Calculated properties

* Zr5Te2S2 (space group C2/m): PBEsol near-Fermi-level density of states (DOS, window half-width ≈ 0.4 eV) 0.620 states/eV per atom, enthalpy of mixing ΔH_mix from the I4/m end members Zr5Te4 and Zr5S4 -11.11 meV atom⁻¹
* Sr2CaYMg8Pt4 (space group Cm): rev-vdW-DF2 near-Fermi-level density of states (DOS, window half-width ≈ 0.4 eV) 0.523 states/eV per atom
* W6P5N (space group P-62m): PBEsol near-Fermi-level density of states (DOS, window half-width ≈ 0.4 eV) 0.464 states/eV per atom, enthalpy of mixing ΔH_mix from the P-6m2 end members WN and WP 118.0 meV atom⁻¹
* Ti5N2 (space group P-1): HSE06 near-Fermi-level density of states (DOS, window half-width ≈ 0.4 eV) 0.417 states/eV per atom
* Ti2MnSe6 (space group C2/m): rVV10 near-Fermi-level density of states (DOS, window half-width ≈ 0.4 eV) 0.425 states/eV per atom, spin polarization near the Fermi level -8.90 %, maximum local spin moment 2.831 Bohr magnetons
* PbRu2TiO6 (space group R3), Ga incorporated on the Pb sublattice (GaPb), sublattice concentration 1/4: HSE06 near-Fermi-level density of states (DOS, window half-width ≈ 0.4 eV) 0.032 states/eV per atom, spin polarization near the Fermi level -40.43 %, net spin magnetisation per cell 7 Bohr magnetons, maximum local spin moment 0.730 Bohr magnetons
* Zr5Sb3As (space group P63/mcm), Bi substituting for Sb, 1 in 12: r2SCAN+rVV10+SOC near-Fermi-level density of states (DOS, window half-width ≈ 0.4 eV) 0.530 states/eV per atom
* Ca3Mg3In8 (space group C2/m), neutral O interstitial (O_i), 28-site supercell: r²SCAN near-Fermi-level density of states (DOS, window half-width ≈ 0.4 eV) 0.299 states/eV per atom